crystal & theory & remark & Ge-for-Al substitution energy vs. solid germanium and aluminum [eV] & segregation energy ΔE_seg referenced to a like site 5.8 Å beneath the surface (negative values favour this site) [eV] \\
\hline
substitutional Ge on one Al site 2.8 Å below the Al-terminated RuAl(100) surface & rev-vdW-DF2 & this method missed its lab check on pure metals & 0.67 & 0.16 \\